Simulation summary

At the r2SCAN level, YCuAg3Zn2 in Fmm2 shows a volume per atom of 17.1 Å3/atom.
According to GFN1-xTB (tight binding), B4P3Sb in Amm2 (-0.75% uniaxial strain along [100]) has a strain energy per atom of 0.690 meV/atom and an axial stress under uniaxial loading (tensile positive) of -2.260 GPa.